Computed values

Within DFT-r2SCAN, the (0001) surface of TiAsSeS (P-3m1) is found to have an E_vac − E_VBM of 5.65 eV.
The (001) surface of KSi2(NH)(NH2)N2 (P21) was studied in r²SCAN+rVV10, where its E_vac − E_VBM equals 2.56 eV.
Within r²SCAN+rVV10, Na3Mg2SbO6(131) surface (C2/m, no. 12) is found to have an E_vac − E_VBM of 4.84 eV.
BaCuSb(10-10) surface (P6_3/mmc, no. 194) was studied in DFT-PBE, where its E_vac − E_VBM equals 3.39 eV.